Computed values

Task: estimate the r2SCAN+rVV10 result for a single Cu adatom on Al(111) with Ga in a quarter of its top layer (remark: the adatom is metastable, as it's lower once it enters or rearranges the surface; the added element's arrangement is assumed).
Answer: adatom–Al bond length (shortest) at the most stable site 2.38 Å, adatom height at the lowest-energy site, relative to the outermost atom of the clean surface 1.65 Å and adatom local spin magnetic moment, magnitude, by Hirshfeld analysis at the energetically most favourable site 0.00 Bohr magnetons